First-principles data

formula & symmetry & case & theory & remark & electron effective mass m* [m₀] \\
\hline
ordered Mg0.5Cd0.5Sn0.5Ge0.5O3 & R3, no. 146 & +1% strain applied along the [1-100] axis & RPBE & - & 0.24 \\
ferroelectric LN & R3c, no. 161 & -2% strain applied along the [11-20] axis & PBEsol & doubtful & 1.20 \\
ScAlO3 & R3c & +3% biaxial strain in the (0001) plane & PBE & doubtful & 3.73 \\
Cu3TeS3Cl & R3m, no. 160 & +3% biaxial strain parallel to (0001) & PBEsol & - & 0.32 \\
PbTiO2Se & P4mm, no. 99 & - & PBEsol & doubtful & 0.83 \\
ordered Sn0.125Si0.875C & Pm, no. 6 & - & TPSS & - & 0.34 \\
HfSi2O6 & C222, no. 21 & applied [100]–[001] shear of +2.4% & PBE & - & 0.59 \\
AgCuCl2 & R-3m, no. 166 & - & GFN1-xTB (tight binding) & - & 0.53 \\
YMn2O4 & C2/c, no. 15 & +2% biaxial strain in (001), no Poisson relaxation & PBE & not the ground state & 1.12 \\
delafossite CuRhO2 & R-3m, no. 166 & +1.6% strain applied along the [1-100] axis & r2SCAN & doubtful & 0.57 \\
ordered Hf0.25Zr0.75O2 & P1, no. 1 & - & TPSS & - & 1.47 \\
Na3BaLuSe4 & P-43m & - & AM05 & - & 0.33 \\
La2ZrN2S2 & P-6m2, no. 187 & - & PBEsol & doubtful: the gap is so narrow that the bands may be inverted & 0.20 \\
ordered Mg0.5Cd0.5GeO2 & P4mm, no. 99 & - & LDA & - & 0.50 \\
LuScInN3 & Imm2 & - & PBEsol & - & 0.36 \\
Hf3Si3N8 & C2, no. 5 & - & r2SCAN & - & 0.69 \\
ordered Mg0.5Cd0.5S0.25Te0.75 & Pmm2, no. 25 & - & PBEsol & - & 0.13 \\
ordered GeZr0.5Ti0.5O3 & I4mm, no. 107 & - & PBEsol+U & - & 0.44 \\
KLiTe & P4/nmm, no. 129 & +1.5% biaxial strain parallel to (001) & r2SCAN+D3(BJ) & - & 0.27 \\
BiSbSTe2 & R3m, no. 160 & -1.2% biaxial strain parallel to (0001) & LDA & doubtful & 0.13 \\
Y2Sc2AlN5 & C2/m, no. 12 & - & SCAN & - & 0.30 \\
BaCa2Sn3O9 & P4/mmm & - & PBEsol & - & 0.20 \\
Sr2TiPbO6 & I4/m, no. 87 & - & PBE & - & 0.39 \\
cubic lead zirconium oxide & Pm-3m, no. 221 & - & MS2 & - & 0.26 \\